{"formula": "interstitial H near the interface of pseudomorphic In0.5Ga0.5P on GaAs(001)", "case": "5.3 Å into the In0.5Ga0.5P from interface 1, bonded to 1 P at charge +1, bonded to 1 Ga at charge -1", "xc": "HSE06", "remark": "one site in one model; a metastable level; its depth differs with its charge; this method missed its lab check; includes rebonding", "Franck–Condon (vertical) charge transition level, 0 → -1, above the GaAs valence band edge [eV]": 1.47, "E_rel (q: 0 → -1, after the vertical transition) [eV]": 0.98, "configuration-coordinate difference ΔQ between the 0 and -1 charge states [amu^½ Å]": 7.6}
{"formula": "near-interfacial O vacancy in the Al2O3/GaAs(001) heterostructure (Ga-terminated substrate)", "case": "5.9 Å into the amorphous Al2O3 from interface 2, the lower cation-terminated (001) face of GaAs against Al2O3, at a site bonded to 3 Al", "xc": "HSE06", "remark": "one site in one model; one charge is only metastable; includes a wider rearrangement of the stack; a lower structure may be missing; this method missed its lab check; includes rebonding", "Franck–Condon (vertical) charge transition level, +1 → +2, above the GaAs valence band edge [eV]": -0.06, "E_rel (q: +1 → +2, after the vertical transition) [eV]": 2.33, "configuration-coordinate difference ΔQ between the +2 and +1 charge states [amu^½ Å]": 10.8}